Ruddlesden–Popper K2SrTa2O7 by DFT-r2SCAN → bulk modulus B_0 111 GPa
Co5Pt4 (Cmcm, No. 63) by DFT-r2SCAN → bulk modulus B_0 228 GPa
Y4ZrN5 (I4/m, No. 87) by DFT-r2SCAN → bulk modulus B_0 187 GPa
Sc2Hf3N6 (C2/m) by DFT-r2SCAN → bulk modulus B_0 202 GPa